Simulation summary

formula; space group; case; functional; remark; result
gas-phase reaction AlF3 + PH3 → Al(PH2)F2 + HF; -; -; PW6B95-D3(BJ)//ωB97X-D3(BJ); -; enthalpy of reaction at 298 K 119.8 kJ mol⁻¹
post-reactive complex for ReCl5 + AlI3 → ReCl4I + AlClI2 (ligand exchange, gas phase); -; spin triplet; ωB97X-D3(BJ); -; "ΔS(298 K, 1 bar) relative to separated reactants -176.3 J/(mol K); r_Cl–Al (extra reactant–reactant bond) 2.24 angstrom; Mayer bond order of the additional Cl–Al bond between the two reactants 0.73; Hirshfeld fragment charge (first reactant) 0.06 e; integrated spin density on the atoms of reactant 1 1.74"
diamond cubic silicon; #227; chlorine–carbon complex (Cl_i–C_Si), spin magnetic moments of 0 and 1 μB in charge states +1 and 0, respectively; DD-r²SCAN; such values missed their lab check; "E_rel (q = +1, from the q = 0 geometry) 0.22 eV; S (q = +1, from the q = 0 geometry) 7.8; accepting-mode phonon energy ħΩ for charge state +1, along the +1/0 configuration coordinate 29 meV; accepting-mode phonon energy ħΩ for charge state 0, along the +1/0 configuration coordinate 24 meV; spectral width of the emission at T = 0 K (h⁺ capture, initial q = 0) 0.18 eV"
reaction SiH3CH3* → SiH2CH3* + H* on Si-terminated TaSi2(10-12) precovered with 7.9 CH3 per nm²; -; slab cell with a surface area of 1.53 nm²; r²SCAN+rVV10//rev-vdW-DF2; "the same calculation in rev-vdW-DF2 missed its lab check on clean surfaces' barriers; the surface itself rearranges; the layer rearranges into a higher form than its reference, and a lower one may exist; an adsorbed state may be short-lived; the layer has a lower arrangement that the search missed; counts from the reactant's rearranged layer; the top may be too high, as its layer is in a higher form than the reactant's; only an estimate, as no saddle converged"; Ea of the reverse step, with the products adsorbed apart as the reference 0.77 eV
hydroxylated α-Al2O3(0001) surface with 15.3 bridging OH groups per nm²; -; band of the Al-O stretch of OH bonded to two Al (3 modes per cell) at the reacting site after the step O-H* + HfCl4 → O-HfCl3* + HCl, 1.4 nm² per periodic cell; r²SCAN+rVV10; "not checked against measurements; the product may have lower forms; less sure, as it couples to atoms that were held"; infrared band strength per cell for out-of-plane polarisation 15 km/mol
β-Si3N4(0001) with 6.0 NH2 and 6.0 NH per nm²; -; "band of the bend of NH bonded to Mo and Si (mixed with the Mo-N stretch of N bonded to C and Mo; one mode per cell) at the reacting site after the step N-H* + Mo(NtBu)2(NMe2)2 → N-Mo(NtBu)2(NMe2)* + HNMe2, 1.5 nm² cell"; r²SCAN+rVV10; "not checked against measurements; the product may have lower forms"; infrared band strength per cell for out-of-plane polarisation 52 km/mol
wurtzite AlN; P63mc; Ge on Al's site next to Zr on Al's site, charge -1, spin 1/2, about Cs symmetry, nucleus: Al with 4 N at 1.87 to 1.90 Å, 3.01 Å from the atom with the most spin, mean of 2 alike; PBEsol on HSE06 geometries; the isotropic part lacks core polarization; "²⁷Al Fermi contact coupling A_iso 11.9 MHz; b(²⁷Al) = (A∥ − A_iso)/2 1.11 MHz"
bare diamond(100), with symmetric dimers (2×1); -; "C atom (bonded to H and 2 C, and to C of the surface; one of 3 alike) of intact adsorbed pyridine, coverage 0.99 per nm²"; r²SCAN ΔSCF on r²SCAN+rVV10 geometries; -; "C 1s binding energy (referenced to the vacuum level of the adsorbate-free surface, calibrated to one measured line) 290.55 eV; EB(C 1s) − EB(substrate C 1s) -0.40 eV; C 1s BE shift from the substrate line (initial-state part only) -0.87 eV; final-state contribution to the C 1s core-level shift relative to the substrate peak 0.47 eV"
alpha-germanium; -; vacancy–antimony complex (V_Ge–Sb_Ge), at the measured lattice, charge -2, spin 1/2, about Cs symmetry, nucleus: Sb with 3 Ge at 2.64 to 2.65 Å, part of the defect, 3.37 Å from the atom with the most spin; HSE06; "probably depends on the cell's size; the isotropic part lacks core polarization"; "¹²¹Sb principal hyperfine coupling constant of smallest magnitude -33.6 MHz; A(¹²¹Sb) principal value (second largest in magnitude) -35.7 MHz; largest-magnitude principal value of the ¹²¹Sb hyperfine tensor -37.2 MHz"
Ga3AlP4; P-43m; Ge on Al's site, an ordered alloy; HSE06; this method missed its lab check; "maximum stable charge state, q_max 1 e; q_min (lowest stable charge state) 0.00 e"
H3O⁺-mediated acidic hydrolysis of the Si-H bond of Si(SiH3)(OH)2-H in water (model of silicon); -; with 3 extra water molecules treated explicitly, 1 mol L⁻¹ etchant, direct pathway involving no adduct; DLPNO-CCSD(T)/CBS//B3LYP-D4 plus ωB97M-V/SMD solvation; "this method missed its lab check; the change with temperature is unreliable; probably too high, as the hydronium must stay beside the bond"; "log10 of the pseudo-first-order Eyring rate constant per bond in s⁻¹ at 80 °C and 1 mol/L etchant -6.7; log10 of the pseudo-first-order Eyring rate constant per bond in s⁻¹ at 160 °C and 1 mol/L etchant -4.9"
gas-phase protolysis Ru(Me-amd)2(CO)2 + H2O2 → Ru(Me-amd)(OOH)(CO)2 + HMe-amd; -; HMe-amd: N,N'-dimethylacetamidine, Me-amd: N,N'-dimethylacetamidinate; transition-state theory with Eckart tunneling on PBE0-D3(BJ)//ωB97X-D3(BJ); the same calculation in ωB97M-V missed its lab check on rates; "log10 rate constant (cm3 molecule-1 s-1, 100 °C, high-P limit) -19.4; log10 rate constant (cm3 molecule-1 s-1, 200 °C, high-P limit) -18.5; log10 rate constant (cm3 molecule-1 s-1, 300 °C, high-P limit) -17.8; log10 rate constant (cm3 molecule-1 s-1, 400 °C, high-P limit) -17.3"